First-principles data

Task: estimate the DFT-PBEsol result for the (0 1 0) facet of HfRuTiN3 [Imm2] (slab thickness = 6.2 Å).
Answer: density of states within about 0.2 eV of the Fermi energy 0.149 states/eV per atom

Q: What does DFT-PBEsol give for the (010) surface of ZrTiSi2 [Pmc21] (15.4 Å film)?
A: The density of states within about 0.2 eV of the Fermi energy is 0.628 states/eV per atom.

Task: estimate the DFT (r2SCAN) result for titanium aluminide [C2/m].
Answer: density of states within about 0.2 eV of the Fermi energy 0.622 states/eV per atom and average band velocity magnitude at EF 3.444 10⁵ m/s

Q: What does DFT-PBE give for B19′ NiTi?
A: The density of states within about 0.2 eV of the Fermi energy is 0.671 states/eV per atom and the average band velocity magnitude at EF is 2.063 10⁵ m/s.

Q: What does DFT-PBE give for the (0 0 1) facet of tin [Cmce] (slab thickness = 9.7 Å) (remark: doubtful)?
A: The density of states within about 0.2 eV of the Fermi energy is 0.567 states/eV per atom.

Task: estimate the DFT-PBE result for the (11-20) facet of CoNiSi4 [R-3m] (slab thickness = 7.5 Å).
Answer: density of states within about 0.2 eV of the Fermi energy 0.392 states/eV per atom

Q: What does DFT-PBE give for ZrGe [Pnma] (remark: doubtful)?
A: The density of states within about 0.2 eV of the Fermi energy is 0.228 states/eV per atom.

Q: What does DFT-PBE give for the (0 0 1) facet of B31 nickel monosilicide (slab thickness = 5.6 Å)?
A: The density of states within about 0.2 eV of the Fermi energy is 0.645 states/eV per atom.

Q: What does DFT-PBEsol give for the (1 0 0) facet of CaNiGeH [P4/nmm] (slab thickness = 5.9 Å)?
A: The density of states within about 0.2 eV of the Fermi energy is 0.218 states/eV per atom.

Task: estimate the DFT-PBE result for the (11-20) facet of ordered Hf0.5Zr0.5N [P-6m2] (slab thickness = 4.7 Å).
Answer: density of states within about 0.2 eV of the Fermi energy 0.634 states/eV per atom

Task: estimate the DFT-PBEsol result for the (1 1 0) facet of B2 MgAu [Pm-3m] (slab thickness = 14.0 Å).
Answer: density of states within about 0.2 eV of the Fermi energy 0.300 states/eV per atom

Task: estimate the DFT-PBE result for CoPtPdNi [P4mm].
Answer: density of states within about 0.2 eV of the Fermi energy 1.103 states/eV per atom, average band velocity magnitude at EF 3.390 10⁵ m/s, near-EF spin polarization -64.81 % and highest spin moment of any atom 1.923 Bohr magnetons

Q: What does DFT-PBE give for the (0 1 0) facet of RuCo5Ni [Cm] (slab thickness = 6.3 Å)?
A: The density of states within about 0.2 eV of the Fermi energy is 1.486 states/eV per atom, the near-EF spin polarization is -38.59 % and the highest spin moment of any atom is 1.933 Bohr magnetons.

Q: What does vdW-DF-C09 give for the (0 0 1) facet of titanium mononitride (slab thickness = 6.3 Å)?
A: The density of states within about 0.2 eV of the Fermi energy is 0.391 states/eV per atom.

Q: What does PBE+D3 give for InGaNAs [R3m]?
A: The density of states within about 0.2 eV of the Fermi energy is 0.298 states/eV per atom.

Task: estimate the DFT-PBEsol result for the (1 0 0) facet of WCrSi4 [C2/m] (slab thickness = 3.8 Å) (remark: doubtful).
Answer: density of states within about 0.2 eV of the Fermi energy 1.319 states/eV per atom